DFT results

crystal; space group; system; theory; remark; result
gaseous Ru(CO)3(PMe3)⁻; -; doublet, anion of: tricarbonyl(trimethylphosphine)ruthenium; ωB97X-D3(BJ); -; "Ru–C distance (center to ligand) 1.900 Å; ruthenium–phosphorus distance 2.206 Å; smallest ∠(C–Ru–C) 119 °; largest carbon–ruthenium–carbon bond angle 120 °; C–Ru–P angle 93 °"
TiGeSb; P4/nmm; structure optimized with r2SCAN; HSE06 + Boltzmann transport with a constant relaxation time; "the same calculation in r2SCAN missed its lab check on Hall coefficients for a constant mean free path; a component's sign depends on the scattering that is assumed; so anisotropic that a polycrystal's value can lie far from the mean"; "ordinary RH (B ∥ a, B → 0, 295 K) -0.756 ×10⁻¹⁰ m³/C; ordinary Hall coefficient R0 in the low-field limit (T = 295 K, H ∥ c, negative for electrons) 2.41 ×10⁻¹⁰ m³/C; orientation-averaged normal Hall coefficient at 295 K (low field, negative for n-type conduction) 0.298 ×10⁻¹⁰ m³/C"
bare W(110); -; "reaction Mo(CO)6 → Mo(CO)5* + CO* at a full inhibitor layer of 2,2,6,6-tetramethyl-3,5-heptanedione (enol) (bound by Hthd → C11H19O2* + ½ H2; 1.3 per nm²), less one molecule per cell,, 1.48 nm² cell, gas at 10 Pa"; transition-state theory on r²SCAN+rVV10; "not checked against measurements; an upper limit; with estimated vibrations"; log10 of the reactive uptake coefficient at 250 °C 0.0
freestanding (001)-oriented ZrO2 thin film 6 cation layers thick, cut from the ferroelectric orthorhombic Pca2_1 phase; -; polar axis ∥ c, per 1×2 cell (53 Å²): 2 adsorbed OH⁻ (+P face), 2 adsorbed H⁺ (−P face), 1 Si_Zr (outermost cation layer, +P face); r²SCAN on r²SCAN+rVV10 geometries; not checked against measurements; dissolution energy of SiO2 (α-cristobalite) with formation of monoclinic ZrO2 0.167 eV per Si
C54 TiSi2; Fddd; axes a < b < c; r²SCAN + Boltzmann transport with electron-phonon scattering; this method missed its lab check on Hall coefficients for a constant mean free path; "ordinary RH (B ∥ a, B → 0, 295 K) 0.275 ×10⁻¹⁰ m³/C; ordinary Hall coefficient R0 at 295 K in a weak field parallel to b (negative for electron-like carriers) -1.13 ×10⁻¹⁰ m³/C; ordinary Hall coefficient R0 in the low-field limit (T = 295 K, H ∥ c, negative for electrons) -0.350 ×10⁻¹⁰ m³/C; orientation-averaged normal Hall coefficient at 295 K (low field, negative for n-type conduction) -0.402 ×10⁻¹⁰ m³/C; phonon-limited μH at 295 K (from directional averages) 3.7 cm²/(V s)"
an isolated pair of neutral Au and Bi atoms; -; lowest electronic state found, relative to the separate atoms; scalar-relativistic CCSD(T); "not checked against measurements; lacks spin-orbit coupling, which matters here"; "interaction energy at a separation of 2 Å 2.491 eV; interaction energy at a separation of 2.2 Å -0.737 eV; interaction energy at a separation of 2.4 Å -1.875 eV"
amorphous SiO2 with 4.1 OH per 100 Å² of surface; -; "reaction O-H* + Ru(cymene)(chd) → O-Ru(cymene)(chd·H)* (Ru(cymene)(chd) = (1,3-cyclohexadiene)(p-cymene)ruthenium) at a full inhibitor layer of acetic acid (bound by AcOH + OH* → C2H3O2* + H2O; 3.4 per nm²), 1.45 nm² periodic slab, gas held at 10 Pa"; transition-state theory on r²SCAN+rVV10; "not checked against measurements; no saddle was found; one patch of a glass that a learned potential made; the products lie above the transition state; the slab has a lower form; with estimated vibrations"; log10(r_fwd / s⁻¹) per site at 250 °C, reverse reaction neglected -13.6
displacement of one H2O from [Cu(H2O)6]²⁺(aq) by NCS⁻(aq) to form [Cu(NCS)(H2O)5]⁺(aq); -; ligand, in any protonation state: thiocyanate; ωB97M-V/SMD//B3LYP-D4 with no outer waters; "this method missed its lab check; the method's mean absolute error on like measurements is 8.1 log units"; "binding constant expressed as log10 K at 25 °C 7.8; ΔrG° at 25 °C -44.5 kJ/mol"
aluminium; -; Mn–vacancy pair moving on the Al sublattice, path: the lowest for long-range travel; r2SCAN; "a rival form or path lies close; the same calculation in PBEsol missed its lab check"; "minimum eigenvalue of ΔPij = Pij(saddle) − ⟨Pij(ground state)⟩, averaged over orientations, P being the elastic dipole tensor (positive for expansion) -0.5 eV; middle eigenvalue of ΔP = P_saddle − ⟨P_ground state⟩, with ⟨ ⟩ the average over orientations (positive for lattice expansion) 2.5 eV; largest principal value of the saddle-point elastic dipole tensor relative to the orientationally averaged ground-state dipole tensor (positive for lattice expansion) 7.3 eV"
gaseous Ru(acac)(CO); -; name: (acetylacetonato)(carbonyl)ruthenium; ωB97M-V//ωB97X-D3(BJ); "not checked against measurements; a ground state's spin is unsure; not a one-electron transition, so may not be a spectrum's first strong band"; VDE (anion) 1.64 eV
clean (2×1)-reconstructed Si0.5Ge0.5(001) under −2.0% epitaxial strain, matched to Si; -; reaction Si2H6(g) → Si2H5* + H* (dissociative adsorption) at the two atoms of one dimer (bare Ge and bare Ge), periodic surface cell, 2.36 nm²; transition-state theory on r²SCAN+rVV10; "this method missed its lab check on barriers; one random arrangement of the alloy"; "log10 r (r in s⁻¹ per free site), from the gas phase at 1 Torr and 400 °C 1.9; log10 r (r in s⁻¹ per free site), from the gas phase at 1 Torr and 600 °C 1.8; log10 r (r in s⁻¹ per free site), from the gas phase at 1 Torr and 800 °C 1.7; log10 r (r in s⁻¹ per free site), from the gas phase at 1 Torr and 1000 °C 1.7; base-10 logarithm of the rate constant (s⁻¹) at 400 °C, with the adsorbed state as the initial state 8.2; base-10 logarithm of the rate constant (s⁻¹) at 600 °C, with the adsorbed state as the initial state 9.0"
the aqueous cleavage of the Si-C bond of Si(OH)3-CH(SiH3)2 (a cluster model of SiC or SiCO) by HF; -; 3 further explicit waters, etchant at 1 mol/L, associative path; ωB97M-V/C-PCM//B3LYP-D4; this method missed its lab check; "Gibbs free energy of the reactant complex relative to the separated reactants at 25 °C 18.1 kJ/mol; Gibbs free energy change at 25 °C from the separated reactants to transition state 1 (Si-F bond-forming step) 68.4 kJ/mol; ΔGIM relative to the sum of the isolated reactants (adduct intermediate, T = 25 °C) 62.4 kJ/mol; Gibbs free energy change from the separate reactants to transition state 2 (Si–C bond rupture with 2 H transfers) at 25 °C 145.3 kJ/mol; Gibbs free energy change from the separated reactants to the product complex at 25 °C -76.3 kJ/mol"
polar orthorhombic (Pca21) HfO2 with Gd on 6.25% of the cation sites and Ta on 6.25% of the cation sites; -; stress-free, one quasi-random Hf28Gd2Ta2O64 cell, lowest unconstrained path found for polarization reversal in 32 formula units; r2SCAN; not checked against measurements; ferroelectric switching energy barrier 59.2 meV per formula unit
gaseous W(PF3)3⁻; -; doublet, anion of: tris(trifluorophosphine)tungsten; ωB97X-D3(BJ); -; "W–P distance (center to ligand) 2.199 Å; ∠P–W–P 86 °"
PdAsSe; P213; r2SCAN structure; r2SCAN; -; "G/A (ballistic) across (001) 0.422 ×10¹⁵ S/m²; G/A (ballistic) across (110) 0.422 ×10¹⁵ S/m²; G/A (ballistic) across (111) 0.436 ×10¹⁵ S/m²"
a-InGaZnO4 (cooled at 3 K/ps) with interstitial O; -; at a site where it rests at charge 0 as a peroxide ion, with O bonded to Ga at 2.06 Å, In at 2.37 Å, In at 2.44 Å, and O bonded to Ga at 1.86 Å, In at 2.44 Å, Fermi level at the conduction band minimum, against ½O2; HISS; "a learned potential made the glass; not checked against measurements, and a related check on crystals missed; one site in one model; includes a lasting rearrangement of the glass"; formation energy in charge state 0 0.67 eV
reaction MoO2(acac)2(g) + CH3CH(CH3)OH(g) → Mo(s) + CH3C(CH3)O(g) + 4 CH3CHO(g) + 2 CO(g); -; acac: acetylacetonate; CCSD(T) with measured sublimation enthalpies; -; ΔH(298 K) of reaction 3.94 eV
a-In–Ga–Zn–O with cation ratio In:Ga:Zn = 1:3:2; -; "Ga atom (bonded to 5 O and 1 H; to 4 O without the defect; 1.55 Å from the defect) at an O vacancy holding one H (charge -1; as H on metal; the missing O was bonded to 1 In, 1 Ga and 2 Zn; nearest metals Ga at 1.5 Å, Zn at 1.9 Å, Zn at 2.6 Å, In at 2.7 Å and Ga at 3.6 Å)"; HSE06 on r²SCAN geometries; "such values missed their lab check; a learned potential made the glass; it may ionize in a larger cell; metals trap two of the electrons, and in HSE06 such forms are almost never as stable as charge +1"; gallium-71 quadrupolar coupling C_Q 7.3 MHz
reaction RuCp2* → Ru(Cp)* + (Cp)* on Ru(0001) precovered with 10.1 H per nm²; -; cell cross-section 1.59 nm^2; RPBE//rev-vdW-DF2; "the search may have missed a lower arrangement of the layer; DFT didn't follow the whole path"; apparent activation barrier, referenced to the gas-phase reactant 2.33 eV
ring-to-chain isomerization of adsorbed C6 on Ir(211); -; chain-C6: a chain of bare carbon atoms, ring-C6: a ring of bare carbon atoms; optB88-vdW//rev-vdW-DF2; the same calculation in rev-vdW-DF2 missed its lab check; energy barrier for the surface reaction from the adsorbed initial state 0.90 eV
sellaite (magnesium difluoride); -; N incorporated on the F sublattice (NF); r²SCAN with HSE06 band edges; a further charge may be stable; "most positive stable charge state 3 e; lowest thermodynamically stable charge state -2 e"
gas-phase dissociative electron attachment e⁻ + GaMe2(iPr) → GaMe(iPr)⁻ + CH3; -; -; PBE0-D3(BJ)//ωB97X-D3(BJ); not checked against measurements; thermochemical reaction threshold ΔE(0 K) 2.13 eV
interstitial Ag in amorphous Ta50Si20N30; -; inserted into the largest voids, then relaxed, average over sites; r2SCAN; a learned potential made the glass; "QB(Ag) at the TS of the lowest-Ea hop -0.55 e; V_Bader(Ag) at the lowest-barrier saddle point 18.7 Å3; magnetic moment of Ag at the saddle point of the lowest-barrier hop 0.0 Bohr magnetons; minimum Ag–neighbour separation at the saddle point of the most facile hop 2.34 Å"
tantalum mononitride; P-62m; F bound to the Ta vacancy, lowest-energy Ta site, F coordinated by 3 Ta and 6 N; r2SCAN; -; "Bader charge on F -0.74 e; F Bader volume 8.2 Å3"